First-principles data

Compound  Symmetry  System  Functional  WF [eV]
Ta2CdC  P-3m1  (0001) surface  DFT (r2SCAN)  4.4
Nd$_{2}$CuGa$_{3}$(10$\bar{1}$1) surface  P6/mmm  -  DFT (r2SCAN)  2.9
LaNiC2  Amm2  (100) surface, no spin  DFT (r2SCAN)  2.5
SrZn$_{11}$(210) surface  I4$_{1}$/amd  -  DFT (r2SCAN)  3.8
ZrVSi(001) surface  P4/nmm  -  DFT (r2SCAN)  2.8
CaTi$_{2}$MoN$_{4}$(21$\bar{3}$0) surface  P6$_{3}$/mmc  -  DFT (r2SCAN)  2.7
Pt$_{2}$GaGe$_{3}$(111) surface  Pn$\bar{3}$m  -  DFT (r2SCAN)  4.6
Na$_{14}$Li(310) surface  P4$_{2}$/mnm  -  DFT (r2SCAN)  2.8
Mo$_{5}$Ge$_{3}$(211) surface  I4/mcm  -  DFT (r2SCAN)  4.5
HfZr$_{2}$Ni$_{2}$(111) surface  P4/mbm  spin polarization neglected  DFT (r2SCAN)  4.0
CeNi$_{3}$(10$\bar{1}$1) surface  P6$_{3}$/mmc  spin polarization neglected  r²SCAN+rVV10  3.9